We ran rev-vdW-DF2//r²SCAN+rVV10 on the reaction RuO3(OH)* + H2 → RuHO2(OH)2* on amorphous HfO2 with 6.7 OH per nm², carrying the product of O-H* + RuO4 → O-RuO3(OH)* (1.19 nm² cell) (remark: not checked against measurements; its electronic state is in doubt; one patch of a glass that a learned potential made; other bonds change too) and found that its activation barrier relative to the adsorbed state is 2.00 eV and its apparent activation energy relative to the separated reactants is 1.88 eV. When gaseous GeCl3(OMe) (name: trichloro(methoxy)germane) is calculated with r²SCAN-D4//ωB97X-D3(BJ) (remark: not checked against measurements), the vertical IP is 10.61 eV, the adiabatic ionisation energy is 10.01 eV, the vertical electron affinity EA_v is 0.25 eV, the adiabatic electron affinity (EA_a) is 1.76 eV and the VDE of the anion is 3.30 eV. When gaseous c-C4H7F⁺ (doublet, cation of: fluorocyclobutane) is calculated with ωB97X-D3(BJ), the r(C–F) is 1.302 Å, the shortest C–H bond is 1.087 Å, the maximum bond length d_max(C–H) is 1.094 Å, the shortest C–C bond distance is 1.486 Å and the largest bonded C–C distance is 1.896 Å. We ran r2SCAN on As in an interstitial position in c-Si (net spin 0 μB at charge +1 and 1 μB at charge 0) and found that its ΔQ (+1/0) is 6.91 amu^½ Å and its ΔR_max between charge states +1 and 0 is 0.66 Å. When a Si vacancy near the interface of SiO2 on Si(001) under 1.5% biaxial compression (2.1 Å into the Si from interface 1, at a site bonded to 4 Si) is calculated with HSE06 (remark: one site in one model; shallow levels aren't counted), the preferred charge state for a Fermi level at the Si valence-band edge is 1 e and the charge state of lowest formation energy at the Si conduction band minimum is -2 e. We ran PBEsol on r²SCAN+rVV10 geometries on an anatase TiO2 supercell of 8 formula units with 2 Y substituting for Ti and 2 Cl for O (lowest arrangement found, stress-free, space group P-1, the ideal anatase cell's axes a ≤ b) (remark: this method missed its lab check; functionals give different forms of the anatase cell) and found that its optical dielectric constant ε_opt (E ∥ a) is 5.55, its high-frequency dielectric constant along b is 5.12 and its cc component of the high-frequency dielectric tensor ε_∞ is 5.07. When (cyclopentadienyl)tris(dimethylamido)hafnium adsorbed on a full inhibitor layer of butanoic acid (bound by nPrCOOH → C4H7O2* + ½ H2; 6.3 per nm²), less one molecule per cell, on bare Ru(0001) (1.57 nm² cell, gas at 10 Pa) is calculated with transition-state theory on r²SCAN+rVV10 (remark: not checked against measurements; with estimated vibrations), the log10 θ_eq of the intact molecule at 250 °C, neglecting reactions is -9.7. When the reaction Al(dmap)(CH3)* → Al(CH3)* + dmap* on Al-terminated θ-CuAl2(001) (dmap: 1-dimethylamino-2-propoxide) is calculated with rev-vdW-DF2 (remark: the surface itself rearranges), the breaking Al-O bond distance at the TS is 2.81 Å, the ν_imag of the transition state (magnitude, slab frozen) is 62 cm-1 and the zero-point energy correction to the forward activation energy is -0.03 eV.